DFT results

* carbon in Fd-3m, cubic, C vacancy at an extrinsic Frank partial, Burgers vector 1/3⟨111⟩, line along ⟨110⟩, fault plane (111), core structure: 5/7 ring, with every atom fourfold, one defect per 10.1 Å of line: r2SCAN meta-GGA distance from the dislocation core center to the most stable site, q = 0 1.2 Å, Voronoi excess volume, before segregation, of its most favourable core site at charge 0 9.3 %